Simulation summary

At the r2SCAN level, an In atom (bonded to 6 O at 2.10 to 2.40 Å) in amorphous InGaZnO₄ with a low mass density of 5.53 g cm⁻³ (pristine, quenched model 3) (remark: such values missed their lab check, which had only other elements; a learned potential made the glass) shows a ¹¹⁵In quadrupolar coupling constant C_Q of 181 MHz and an EFG tensor asymmetry of 0.70.
According to ωB97M-V//r2SCAN+rVV10, pentakis(dimethylamido)tantalum adsorbed on a full inhibitor layer of (dimethylamino)trimethylsilane (bound by SiMe3(NMe2) + H* → SiC3H9* + C2H7N; 2.8 per nm²) on a-SiO₂ with a surface OH coverage of 4.1 per nm² (supercell area of 1.45 nm²) (remark: not checked against measurements; one patch of a glass that a learned potential made; the slab has a lower form) has an adsorption energy for molecular (undissociated) adsorption, negative if favorable of -0.76 eV.
At the r2SCAN+rVV10 level, anion-substituted WZ AlN ([As] = 4.17% of anions) (Al₄₈N₄₆As₂ supercell, zero stress) (remark: this method missed its lab check) shows an ε_∞,⊥ of 4.43 and an ε_∞ parallel to c of 4.70.
According to B2GP-PLYP-D3(BJ)//ωB97X-D3(BJ), the gas-phase dissociative electron attachment e⁻ + GeOCl2 → GeCl2⁻ + O (remark: not checked against measurements) has an E_th (thermochemical, 0 K) of 1.92 eV.
At the r2SCAN+rVV10 level, a free-standing (01-11) film of 6 cation layers cut from hexagonal (P-3m1) La2O3 (3.9 × 3.9 × 6.1 Å cell setting, 2×1 lateral supercell, uptake of 3 HCl per 55 Å² of each surface) (remark: not checked against measurements; sensitive to the arrangement of H) shows a ⟨d(H₂O–cation)⟩ for H₂O shared by 2 cations (lower-vacuum-level surface) of 2.69 angstrom and a mean q_Bader of H₂O bound to 2 cations (face with lower E_vac) of 0.00 e.
According to PBE0-D3(BJ)/SMD//B3LYP-D4, peracetic acid oxidation of the Ge–Ge bond of the Ge model cluster GeF₃–GeH₃ in water (3 extra explicit H2O, [etchant] = 1 M, multistep oxidation pathway) (remark: this method missed its lab check; no saddle was found, so a constrained structure stands in for it) has a G(TS3, Ge-O forming) − G(separated reactants) at 25 °C of 28.0 kJ mol⁻¹.
At the PBEsol level, a 5-atom Sn cluster on monolayer MoS2 (lowest form found, unreacted with the surface) (remark: the same calculation in r2SCAN+rVV10 missed its lab check; the program warned about an electronic state) shows a mean adsorption energy per atom relative to free atoms (positive = exothermic) of 2.82 eV.
According to r2SCAN on r2SCAN+rVV10 geometries, a Pca2_1 ZrO₂ (110) slab in vacuum (8 cation layers) (polar axis along c, 5 H₂O adsorbed on each surface per 37 Å² cell) (remark: not checked against measurements) has an excess energy over the bulk monoclinic (P21/c) polymorph and free H₂O molecules at 0 K of -209.4 meV per cation and an E_rel of the parent crystal (reference: bulk monoclinic P21/c) of 50.0 meV per cation.
At the HSE06 (relaxed in HSE06) level, interstitial O in amorphous In-Ga-Zn oxide (In:Ga:Zn = 3:1:1) (at a site where it rests at charge 0 as a peroxide ion, with O bonded to Ga at 1.97 Å, In at 2.19 Å, and O bonded to Zn at 2.01 Å, In at 2.20 Å, Fermi level at the conduction band minimum, against ½O2) (remark: a learned potential made the glass; not checked against measurements, and a related check on crystals missed; one site in one model) shows a formation energy at charge 0 of 0.89 eV and a formation energy at charge -2 of 0.05 eV.
According to RPBE//rev-vdW-DF2, NH2 adsorbed on Ru(0001) precovered with 1.3 dmpd per nm² (1.59 nm² cell, dmpd: 2,4-dimethylpentadienyl) (remark: the same calculation in rev-vdW-DF2 missed its lab check on clean surfaces; the clean surface's cell may differ in width) has an adsorption energy relative to that on the clean surface (positive = destabilized) of 0.12 eV.
At the r2SCAN on r2SCAN+rVV10 geometries level, 2H-phase MoS₂ (P63/mmc) with 1% P-for-S substitution (dopant concentration 3.7×10²⁰ cm⁻³) (bulk layered solid, periodic dopant array in the neutral charge state, lattice constrained to that of the undoped solid (r2SCAN+rVV10)) (remark: the same calculation in HSE06 missed its lab check) shows a change in conductivity effective mass on including SOC (pristine host, rigid-band model, same hole density) of 0.0 %.
At the transition-state theory on rev-vdW-DF2//r2SCAN+rVV10 level, the reaction RuO4 → RuO3* + O* at a full inhibitor layer of acetylacetone (enol) (bound by Hacac → C5H7O2* + ½ H2; 3.4 per nm²) on clean TiN(100) (1.78 nm² supercell, gas pressure 10 Pa) (remark: not checked against measurements; each molecule is taken to wait as the bound ion; from a constrained structure, not a true saddle; the rate leaves out the wait in a deeper state, so may be far too fast; the top may be a constrained point on the way into the layer; with estimated vibrations) shows a log10 of the reverse rate constant in s⁻¹ at 250 °C of -6.1 and a log10 of the reaction probability per impingement at T = 250 °C of -2.2.
At the ωB97M-V/SMD//B3LYP-D4 level, Ge-H bond breaking in Ge(OH)₃-H (etchant: HF, solvent: water) (microsolvated by 3 extra waters, 1 mol/L etchant, associative route) (remark: this method missed its lab check) shows a G(reactant complex) − G(separated reactants) at 25 °C of 23.2 kJ mol⁻¹, a Gibbs free energy of the first transition state (Ge-F bond formation and 2 H transfers) relative to the separated reactants at 25 °C of 45.0 kJ mol⁻¹, a G(adduct intermediate) − G(separated reactants) at 25 °C of 43.1 kJ mol⁻¹, a free energy of the Ge–H cleavage/H-transfer transition state TS2 at 25 °C relative to the reactants at infinite separation of 121.3 kJ mol⁻¹ and a free energy of the product complex with respect to the isolated reactants at 25 °C of -6.4 kJ mol⁻¹.
According to ωB97X-D3(BJ), gaseous ReCl4⁺ (triplet, cation of: rhenium tetrachloride) has a zero-point energy correction of 0.152 eV, a lowest harmonic vibrational frequency of 98 cm-1 and a maximum harmonic wavenumber ν̃_max of 483 cm-1.
At the r2SCAN+rVV10 level, one Ta atom on suspended single-layer 1H-MoSe₂ containing one Mo vacancy (at its adsorption site) shows an electrons lost by Ta according to Bader charge analysis of 1.66 e, a site-projected moment of Ta (Hirshfeld scheme) of 0.08 Bohr magnetons, a total magnetisation of 1 Bohr magnetons, a r_min(Ta–Se) of 2.55 angstrom and a r_min(Ta–Mo) of 3.28 angstrom.
According to r2SCAN+rVV10, aniline adsorbed on hydroxylated monoclinic HfO2(-111), with 2.3 terminal OH and 2.3 bridging OH per nm² (coverage 0.76 per nm², intact) has a net charge of the adsorbed species by Bader partitioning of 0.06 e and an E_vac(after adsorption) − E_vac(before adsorption) of -0.56 eV.